compound & symmetry & functional & result \\
\hline
CsRb3InHf2ZrSbO12 & P1 & r2SCAN & E$_{form}$ -2.6 eV atom⁻¹ \\
Sc8Hf6N9 & R3m & r2SCAN & rigidity modulus 109 GPa; Young's modulus (Y) 269 GPa \\
CsCuTeS3 & P213 & r2SCAN+rVV10 & theoretical density 3.80 g/cc; E$_{hull}$ (compound itself excluded from the hull) 53 meV per atom; cohesive energy of the solid 3.27 eV atom⁻¹ \\
LaTaO$_{4}$ & P2$_{1}$ & HSEsol & E$_{form}$ -3.4 eV atom⁻¹ \\